The (001) surface of tetragonal ordered Hf₀.₅Zr₀.₅N (I4₁/amd, tetragonal) (6.8-Å-thick slab) was studied in GGA-PBEsol, where its mean distance to the nearest neighbour equals 2.196 Å, its distance between the film's outermost nuclei equals 4.750 Å and its shortest distance between two atoms equals 2.102 Å.
The (001) surface of orthorhombic AuCu₂Sn (Cmcm, orthorhombic) (4.4-Å-thick slab) was studied in GGA-PBEsol, where its mean distance to the nearest neighbour equals 2.635 Å, its distance between the film's outermost nuclei equals 2.732 Å and its shortest distance between two atoms equals 2.542 Å.